We ran G0W0 from r²SCAN (with r²SCAN's spin-orbit coupling added) on calomel (HgCl) and found that its calculated G0W0+SOC direct band gap is 4.57 eV and its calculated G₀W₀+SOC gap difference Eg(direct) − Eg(fundamental) is 0.58 eV.